First-principles data

Q: What does DFT (PBEsol) give for Ruddlesden-Popper strontium orthotitanate (+4.5% strain along the [110] axis, no transverse cell relaxation)?
A: The strain energy per atom is 18.32 meV/atom and the uniaxial stress σ (positive in tension) is 9.530 GPa.

Q: What does WC give for gallium antimonide-I (remark: doubtful: it includes the strain energy of another functional's geometry)?
A: The relative energy vs. the wurtzite polymorph is -11.59 meV/atom.

Task: estimate the SevenNet-l3i5 (machine-learned potential) result for AgLiO4Sr2 [P4/mmm].
Answer: bulk modulus 75 GPa

Q: What does DFT (PBEsol) give for Al4BiGaP4 [R3m]?
A: The N(E) within ~0.2 eV of EF is 0.105 states/eV per atom.

Q: What does DFT (PBEsol) give for m-lanthanum niobate (remark: doubtful)?
A: The direction-averaged hole mass mh (harmonic mean) is 1.911 m_e.

Q: What does r2SCAN meta-GGA give for MgO6Sr2U [Fm-3m]?
A: The bulk modulus is 123 GPa.

Task: estimate the r2SCAN meta-GGA result for CuVO3 [Im-3] (-1% biaxial strain in the (001) plane).
Answer: N(E) within ~0.4 eV of EF 0.484 states/eV per atom, strain energy per atom 3.163 meV/atom and average of the two in-plane principal stresses (tension taken as positive) -5.101 GPa

Q: What does PBEsol+DMFT give for AuCo2CuPt4 [P4mm] ((110) in-plane biaxial strain of +3%)?
A: The computed Eg is 0.00 eV.

Q: What does HSE06+D3(BJ) give for HfS3Se3Zr2 [R3] (-1.5% strain applied along the [11-20] axis)?
A: The computed Eg is 1.18 eV.

Q: What does DFT (PBEsol) give for InNiSe8Ti4 [F-43m] (at the lattice parameters of InCr4NiSe8)?
A: The bulk modulus is 103 GPa.

Q: What does r²SCAN+rVV10 give for Co2HfNiSi5 [P3m1] (remark: doubtful: it includes the strain energy of another functional's geometry)?
A: The ΔEf is -0.45 eV per atom.

Q: What does SevenNet-l3i5 (machine-learned potential) give for Au3S3TeV [R3m]?
A: The ΔEf is -0.27 eV per atom.

Task: estimate the r2SCAN meta-GGA result for PbZrO3 [P4mm].
Answer: electron effective mass m* 0.34 m_e

Task: estimate the rev-vdW-DF2+U+SOC result for Ba2FeO6Ru [Fm-3m] (-1.5% strain applied along the [111] axis).
Answer: total magnetic moment per atom 0.72 μB/atom

Task: estimate the r2SCAN meta-GGA result for ordered Zn3Ga0.5Al0.5 [Cmmm] (ordered P4/mmm structure).
Answer: N(E) within ~0.4 eV of EF 0.272 states/eV per atom

Q: What does DFT-LDA give for ordered Ta0.5Nb0.5W0.5Mo0.5 [Imm2]?
A: The N(E) within ~0.4 eV of EF is 0.738 states/eV per atom.